{"formula": "Na3Mg2H7", "sg": "I4/mmm", "xc": "r2SCAN with spin–orbit coupling", "band gap Eg including spin-orbit coupling (r2SCAN) [eV]": 3.80}
{"formula": "C18H32Cl2N12O4Zn", "sg": "P-1", "xc": "r2SCAN with spin–orbit coupling", "band gap Eg including spin-orbit coupling (r2SCAN) [eV]": 4.67}
{"formula": "C₁₆H₂₂Br₂N₂", "sg": "#2", "xc": "r2SCAN with spin–orbit coupling", "band gap Eg including spin-orbit coupling (r2SCAN) [eV]": 2.52}
{"formula": "hafnium oxide HfO₂", "sg": "#137", "xc": "r2SCAN with spin–orbit coupling", "band gap Eg including spin-orbit coupling (r2SCAN) [eV]": 5.27, "experimental value": "HfO2 (phase not stated): band gap 5.8 eV (approximate value)"}
{"formula": "K₂Ca₂Si₂O₇", "sg": "#162", "xc": "r2SCAN with spin–orbit coupling", "band gap Eg including spin-orbit coupling (r2SCAN) [eV]": 5.62}
{"formula": "C₈H₄Br₆", "sg": "#14", "xc": "r2SCAN with spin–orbit coupling", "band gap Eg including spin-orbit coupling (r2SCAN) [eV]": 3.19}
{"formula": "TlBaIO₆", "sg": "#163", "xc": "r2SCAN with spin–orbit coupling", "band gap Eg including spin-orbit coupling (r2SCAN) [eV]": 2.23}
{"formula": "Li3VS4", "sg": "P-43m", "xc": "r2SCAN with spin–orbit coupling", "band gap Eg including spin-orbit coupling (r2SCAN) [eV]": 2.16}
{"formula": "MgMoTeO₆", "sg": "#18", "xc": "r2SCAN with spin–orbit coupling", "band gap Eg including spin-orbit coupling (r2SCAN) [eV]": 3.30}
{"formula": "calcium bismuth iodide Ca₃BiI₃", "sg": "#221", "xc": "r2SCAN with spin–orbit coupling", "band gap Eg including spin-orbit coupling (r2SCAN) [eV]": 1.10}
{"formula": "calcium selenide CaSe", "sg": "#194", "xc": "r2SCAN with spin–orbit coupling", "band gap Eg including spin-orbit coupling (r2SCAN) [eV]": 2.53, "experimental value": "CaSe (phase not stated): band gap 3.85 eV (2 K, indirect, X-Γ)"}
{"formula": "sodium silver zinc chloride Na₃Ag₃ZnCl₈", "sg": "#166", "xc": "r2SCAN with spin–orbit coupling", "band gap Eg including spin-orbit coupling (r2SCAN) [eV]": 3.22}
{"formula": "bismuth copper indium selenide BiCu₂InSe₄", "sg": "#121", "xc": "r2SCAN with spin–orbit coupling", "band gap Eg including spin-orbit coupling (r2SCAN) [eV]": 0.46}
{"formula": "BaAgAuGeSe4", "sg": "C2", "xc": "r2SCAN with spin–orbit coupling", "band gap Eg including spin-orbit coupling (r2SCAN) [eV]": 0.39}
{"formula": "cubic perovskite RbSrCl₃", "xc": "r2SCAN with spin–orbit coupling", "band gap Eg including spin-orbit coupling (r2SCAN) [eV]": 5.40}
{"formula": "intermetallic MgTiRhGa", "sg": "#216", "xc": "r2SCAN with spin–orbit coupling", "band gap Eg including spin-orbit coupling (r2SCAN) [eV]": 0.89}
{"formula": "actinium iodide AcI₃", "sg": "#176", "xc": "r2SCAN with spin–orbit coupling", "band gap Eg including spin-orbit coupling (r2SCAN) [eV]": 2.93}
{"formula": "Rb₂CaGeBr₆", "sg": "#225", "xc": "r2SCAN with spin–orbit coupling", "band gap Eg including spin-orbit coupling (r2SCAN) [eV]": 3.52}
{"formula": "Tl₅TaS₄Cl₂", "sg": "#38", "xc": "r2SCAN with spin–orbit coupling", "band gap Eg including spin-orbit coupling (r2SCAN) [eV]": 1.72}
{"formula": "C15H24N2O4", "sg": "P1", "xc": "r2SCAN with spin–orbit coupling", "band gap Eg including spin-orbit coupling (r2SCAN) [eV]": 4.33}
{"formula": "KLiSO₄", "sg": "#173", "xc": "r2SCAN with spin–orbit coupling", "band gap Eg including spin-orbit coupling (r2SCAN) [eV]": 6.11}
{"formula": "Cs₂CaI₃Br", "sg": "#71", "xc": "r2SCAN with spin–orbit coupling", "band gap Eg including spin-orbit coupling (r2SCAN) [eV]": 4.30}
{"formula": "CuGa₂Se₃Cl", "sg": "#8", "xc": "r2SCAN with spin–orbit coupling", "band gap Eg including spin-orbit coupling (r2SCAN) [eV]": 0.93}
{"formula": "calcium bismuth fluoride Ca₂BiF", "sg": "#14", "xc": "r2SCAN with spin–orbit coupling", "band gap Eg including spin-orbit coupling (r2SCAN) [eV]": 1.08}
{"formula": "ZnSc2(SeO3)4", "sg": "Pc", "xc": "r2SCAN with spin–orbit coupling", "band gap Eg including spin-orbit coupling (r2SCAN) [eV]": 4.54}
{"formula": "C₂₆H₃₂CaN₂O₁₄P₂", "sg": "#2", "xc": "r2SCAN with spin–orbit coupling", "band gap Eg including spin-orbit coupling (r2SCAN) [eV]": 2.83}
{"formula": "Y2O2(CO3)", "sg": "Cmcm", "xc": "r2SCAN with spin–orbit coupling", "band gap Eg including spin-orbit coupling (r2SCAN) [eV]": 4.83}
{"formula": "IBrCl", "sg": "P1", "xc": "r2SCAN with spin–orbit coupling", "band gap Eg including spin-orbit coupling (r2SCAN) [eV]": 1.67}
{"formula": "C₁₀H₈N₂O₆V₂Zn", "sg": "#2", "xc": "r2SCAN with spin–orbit coupling", "band gap Eg including spin-orbit coupling (r2SCAN) [eV]": 2.74}
{"formula": "rubidium lithium zinc telluride RbLiZnTe₂", "sg": "#119", "xc": "r2SCAN with spin–orbit coupling", "band gap Eg including spin-orbit coupling (r2SCAN) [eV]": 1.87}
{"formula": "BaGaPaO5", "sg": "C2/c", "xc": "r2SCAN with spin–orbit coupling", "band gap Eg including spin-orbit coupling (r2SCAN) [eV]": 3.42}
{"formula": "lead bismuth fluoride PbBiF₅", "sg": "#1", "xc": "r2SCAN with spin–orbit coupling", "band gap Eg including spin-orbit coupling (r2SCAN) [eV]": 3.98}